DFT results

According to DFT (r2SCAN), an H atom (neighbours Ga at 1.72 Å (which has 4 O), Zn at 1.73 Å (3 O); nearest O at 2.73 and 2.75 Å) at interstitial H (charge -1; as H on metal; nearest metals Ga at 1.7 Å, Zn at 1.7 Å, Zn at 3.4 Å, In at 3.6 Å and Zn at 3.6 Å) in InGaZnO4 in a low-density amorphous state at 4.75 g/cm³ (remark: such values missed their lab check, which had only other elements; a learned potential made the glass; usually not the lowest form at this charge) has a quadrupole coupling C_Q of ²H of 0.061 MHz and a field-gradient asymmetry η of 0.39.
According to DFT (r2SCAN), Ba on Al's site in wurtzite AlN in P63mc has a distance from the Ba atom to its nearest neighbour, N (charge +2) of 2.33 Å, a displacement of the Ba atom from the lattice site (charge +2) of 0.03 Å, a distance from the Ba atom to its nearest neighbour, N (charge 0) of 2.34 Å, a displacement of the Ba atom from the lattice site (charge 0) of 0.18 Å, a distance from the Ba atom to its nearest neighbour, N (charge -1) of 2.40 Å and a displacement of the Ba atom from the lattice site (charge -1) of 0.14 Å.
At the transition-state theory with Eckart tunneling on ωB97M-V//ωB97X-D3(BJ) level, the gas-phase abstraction reaction of H atoms with Zn(C2H5)2 to give Zn(CH3CH)(C2H5) and H2 shows a log10 of the reaction probability per collision (100 °C, high-pressure limit) of -4.8, a log10 of the reaction probability per collision (200 °C, high-pressure limit) of -4.2, a log10 of the reaction probability per collision (300 °C, high-pressure limit) of -3.9 and a log10 of the reaction probability per collision (400 °C, high-pressure limit) of -3.6.
According to r2SCAN+rVV10, an N atom (bonded to H and 2 C, and to Si of the surface) of intact adsorbed HNEt2 on clean NiSi(010) surface (indexed in Pnma with b as the shortest axis) (coverage 0.89 × 10¹⁴ cm⁻²) (remark: the thin slab distorts; the surface is metastable, as it has a lower form) has a bond length N-H of 1.03 Å, a bond length N-C of 1.50 Å, a bond length N-Si (to the surface) of 1.95 Å and a height above the adsorbate-free surface's top heavy atom of 1.8 Å.
At the DFT-PBEsol level, interstitial F in a stack of monoclinic ZrO2(010) between TiN(001) electrodes with 5.5 more O per nm² (2.1 Å from the electrode's outer plane at interface 1, 9.2×10¹³ per cm²) (remark: one site in one model; includes a wider rearrangement of the stack; not checked against measurements) shows a formation energy at the electrode's Fermi level (against F2 molecules) of -2.78 eV.
According to ωB97M-V/SMD//B3LYP-D4, the HF2⁻-induced splitting of the Si–N bond of the water-solvated silicon nitride cluster Si(NHSiH3)2(OH)-NHSiH3 (explicit solvation by 3 further H2O, 1 mol dm⁻³ etchant, associative mechanism as an alternative to the lowest route found) (remark: this method missed its lab check; ωB97M-V's Si-N barriers are far below those from measured etch rates) has a Gibbs energy barrier at 25 °C (largest rise from the reactants or any minimum reached first) of 64.2 kJ/mol.
At the r2SCAN-D4//ωB97X-D3(BJ) level, the gas-phase dissociative ionization e⁻ + ScCl2(NEtMe) → ScCl(NEtMe)⁺ + Cl + 2 e⁻ (remark: not checked against measurements) shows a thermochemical threshold energy at 0 K of 11.02 eV.
At the TASK on r2SCAN geometries level, Ge-doped GaAs (F-43m, 3.4×10²⁰ cm⁻³, 1.56% of As sites substituted) (neutral dopants arranged periodically, fixed undoped r2SCAN cell, without spin-orbit interaction) (remark: not checked against measurements) shows a Fermi level below the valence band edge (undoped host with as many holes in rigid bands) of 0.151 eV and a density of states at the Fermi level (undoped host with as many holes in rigid bands) of 3.5e+21 per eV per cm³.